Simulation summary

formula; system; functional; remark; result
bare (110)-oriented W; "band of the C-C stretch of CH bonded to two C and W (mixed with the bend of CH bonded to two C and W; bend of CH bonded to two C and two W; the 3rd highest in wavenumber of 3 such; one mode per cell) at the reacting site after the step aniline → NHPh* + H* (aniline dissociates at a bond to H), 1.1 nm² cell"; GGA-PBEsol; "such values missed their lab check in r2SCAN+rVV10; the product may have lower forms"; harmonic vibrational wavenumber ν̃ 876 cm⁻¹
fluorinated (111)-oriented bixbyite Y₂O₃ surface with 3.1 μ-F per nm²; "O atom (in C2H3O2; bonded to C, and to 2 Y of the surface) of reacted acetic acid (split into C2H3O2 (on Y) and H (on O)), coverage 0.52 per nm²"; HSE06 ΔSCF on r²SCAN+rVV10 geometries; "not checked against measurements; other products may be lower"; O 1s binding energy shift relative to O bonded to C in gas-phase AcOH -1.59 eV
amorphous In-Zn oxide (In:Zn = 5:1); O atom (of those within 4 Å) whose 1s level changes most at an O vacancy holding two H (charge 0); HSE06 ΔSCF on r²SCAN geometries; "not checked against measurements; a learned potential made the glass; some sites aren't minima in HSE06; some sites include a lasting rearrangement of the glass"; "O 1s XPS binding-energy shift from the element's mean in the defect-free film (8-site average) -0.13 eV; lowest O 1s core-level shift among 8 sites, relative to the mean O 1s binding energy of the defect-free film -0.86 eV; highest O 1s core-level shift among 8 sites, relative to the mean O 1s binding energy of the defect-free film 0.28 eV; dispersion (1 s.d.) of oxygen 1s core-level shifts among 8 sites 0.36 eV; mean O 1s binding-energy shift of the 3 sites coordinated by 3 In and 1 Zn, referenced to the mean for O in the defect-free film -0.20 eV; mean O 1s core-level binding-energy shift over the 4 sites bonded to 4 In (relative to the O mean in the defect-free film) 0.11 eV"
CsCl-type ruthenium aluminide; point defect P_Ru; GGA-PBEsol; not checked against measurements; "lowest eigenvalue of the elastic dipole tensor (positive for lattice expansion) 2.4 eV; median of the three elastic dipole tensor eigenvalues (positive when the crystal tends to expand) 2.4 eV; largest principal value of the elastic dipole tensor (positive for lattice expansion) 4.5 eV"
N₂O* → N₂* + O* on Ru(0001) precovered with 1.3 dmbd nm⁻²; 1.59 nm² cell, dmbd: 2,3-dimethylbutadiene; r²SCAN+rVV10//rev-vdW-DF2; the same calculation in rev-vdW-DF2 missed its lab check on clean surfaces' barriers; "forward barrier Ea,fwd, referenced to the adsorbed reactant 0.20 eV; reverse activation barrier from the separately adsorbed products 3.21 eV; TS energy vs. gas-phase reactant -1.35 eV"
polar Pca2₁ phase of HfO₂ with 12.5 cat.% Al and compensating vacancies on 3.12% of O sites; (001) film at 0% biaxial strain, one quasi-random Hf28Al4O62 cell, uniform polarization reversal with the polar and spacer layers swapping roles; HSE06 on r²SCAN+rVV10 geometries; "not checked against measurements; a more distorted form of the stress-free polar phase is lower"; ferroelectric switching energy barrier 12.8 meV per formula unit
amorphous ternary oxide containing gallium and zinc in a mole ratio of 1 to 2; "O atom (neighbours Ga at 1.86 Å (which has 4 O), Ga at 1.91 Å (4 O), Zn at 2.05 Å (4 O), Zn at 2.05 Å (4 O); 3.43 Å from the defect) at an O vacancy (charge +2; the missing O was bonded to 1 Ga and 2 Zn; nearest metals Zn at 2.5 Å, Zn at 2.5 Å, Ga at 2.9 Å, Ga at 3.1 Å and Ga at 3.4 Å)"; r²SCAN with half a core hole; "such values missed their lab check; a learned potential made the glass; includes a lasting rearrangement of the glass"; "chemical shift of the O K absorption edge onset vs. the same atom with the defect absent 0.11 eV; O K-edge XANES centroid shift (same atom, with defect minus without) 0.16 eV"
interstitial In near the interface of amorphous Al2O3 on amorphous InGaZn4O7; 1.6 Å into the amorphous InGaZn4O7 from interface 2, bonded to 5 O at charge +3, bonded to 4 O + 1 Zn at charge +1; HSE; "one site in one model; the defect moves or rebonds away from this site; its depth differs with its charge"; "net spin polarization N↑ − N↓ in charge state +3 0.00 μ_B; closest-neighbor bond length of the In atom, to O, charge state +3 2.037 Å; IAO charge on the indium atom (q = +3) 1.23 e"
gas-phase abstraction Ir(acac)(cod) + CH3 → Ir(CH3C(O)CHC(CH2)O)(cod) + CH4; acac: acetylacetonate, cod: 1,5-cyclooctadiene; transition-state theory with Eckart tunneling on PW6B95-D3(BJ)//ωB97X-D3(BJ); not checked against measurements; "log10 k_HPL at 100 °C (k in cm³/molecule/s) -16.2; log10 k_HPL at 200 °C (k in cm³/molecule/s) -15.6; log10 k_HPL at 300 °C (k in cm³/molecule/s) -15.1; log10 k_HPL at 400 °C (k in cm³/molecule/s) -14.8"
amorphous ternary oxide containing indium and zinc in a mole ratio of 2 to 1; Zn atom (bonded to 3 O at 1.87 to 1.97 Å), defect-free, quenched sample 6; r²SCAN; "such values missed their lab check; a learned potential made the glass"; "nuclear quadrupole coupling constant C_Q of ⁶⁷Zn 49.4 MHz; asymmetry parameter η of the electric field gradient tensor 0.21"
β-Si3N4(0001) with 6.0 NH2 and 6.0 NH per nm²; band of the umbrella of CH3 bonded to C (2 modes per cell) at the reacting site after the step Ru(dmbd)(CO)3 → Ru(dmbd)(CO)2* + CO (dmbd = 2,3-dimethylbutadiene), 1.5 nm² cell; GGA-PBEsol; "not checked against measurements; the product may have lower forms"; integrated IR absorption intensity per cell, polarised along the surface normal 4.9 km/mol
sapphire (aluminum oxide); point defect Pd_Al, charge -2, spin 1/2, about C1 symmetry, nucleus: O with 3 Al at 1.80 to 1.92 Å and 1 Pd at 2.30 Å, 2.3 Å from the atom with the most spin; HSE; -; "¹⁷O hyperfine coupling (Axx + Ayy + Azz)/3 -49.3 MHz; ¹⁷O dipolar hyperfine coupling T (A∥ = a_iso + 2T) -10.2 MHz; atomic spin population (Voronoi partitioning) 0.061 electrons; s-orbital spin population in the atom's PAW sphere 0.006 electrons; site-projected net spin of p character (PAW sphere) 0.046 electrons"